Computed values

r2SCAN+rVV10 run on I41/amd Sn(100) on P-3m1 ZrSe2(0001) (remark: this method failed a lab check: work of separation) finished: work of separation = 0.45 J/m²
r2SCAN+rVV10 run on Cu (001)–TaC (001) interface finished: work of separation = 2.53 J/m², work of adhesion (at most twice the metal's surface energy) = 2.53 J/m², contact angle = 75 degrees, spacing = 2.28 Å
r2SCAN+rVV10 run on tetragonal CuAl2 (110)/monoclinic Sc2Si2O7 (010) (remark: this method failed a lab check: work of separation) finished: work of separation = 1.63 J/m²
r2SCAN+rVV10 run on cubic Ca (110)/cubic CoAl (110) finished: work of separation = 2.09 J/m², shortest distance across = 2.47 Å, contact potential = -2.10 eV
r2SCAN+rVV10 run on orthorhombic AgCuS (010)/chalcopyrite CuBS2 (110) finished: work of separation = 0.56 J/m², shortest distance across = 1.92 Å, interface dipole = 0.60 eV
r2SCAN+rVV10 run on W (110)–Hf-terminated SrHfO3 (101) interface (remark: this method failed a lab check: a work of adhesion's change between two substrates) finished: work of separation = 1.93 J/m², work of adhesion (at most twice the metal's surface energy) = 1.93 J/m², contact angle = 120 degrees
r2SCAN+rVV10 run on hexagonal Be (0001)/P-Ti3AlC (111) finished: work of separation = 4.09 J/m², shortest distance across = 1.75 Å, contact potential = 0.03 eV
r2SCAN+rVV10 run on hexagonal WC (10-11)/orthorhombic ZnAs (010) (remark: this method failed a lab check: work of separation) finished: work of separation = 2.17 J/m²
r2SCAN+rVV10 run on orthorhombic ScGe (010)/orthorhombic CaTiO3 (010) (remark: this method failed a lab check: work of separation) finished: work of separation = 2.73 J/m²
r2SCAN+rVV10 run on cubic NbC (100)/rhombohedral InGaZnO4 (11-20) (remark: this method failed a lab check: work of separation) finished: work of separation = 1.63 J/m²
r2SCAN+rVV10 run on trigonal Sb2Te (0001)/cubic LaMg2 (111) finished: work of separation = 1.61 J/m², shortest distance across = 2.98 Å, contact potential = 0.88 eV
r2SCAN+rVV10 run on Sr (001)–ZrN (110) interface finished: work of separation = 1.93 J/m², work of adhesion (at most twice the metal's surface energy) = 0.84 J/m², contact angle = 0 degrees, spacing = 2.02 Å